r2SCAN+rVV10 gives a Hf atom (in ClHHfO; bonded to O and Cl, and to 3 O of the surface) of the adsorbed product of the step (O)2HfCl2* + H2O → (O)2HfCl(OH)* + HCl (earlier: HfCl4 binds at O-H and loses Cl as HCl, then the grafted group loses Cl as HCl to another O-H) on a-SiO2 (4.1 OH/nm²) (coverage 0.69 per nm²) (remark: one small patch, and a learned potential made the glass; the surface is metastable, as it has a lower form; the product may have lower forms) a Hf–O bond length of 1.90 angstrom, a Hf–Cl bond length of 2.47 angstrom, a minimum adsorbate–substrate bond length d(Hf–O) of 1.92 angstrom, a distance from Hf to the farthest surface O atom bonded to it of 2.41 angstrom and a height relative to the topmost heavy atom of the surface before adsorption of 0.6 angstrom.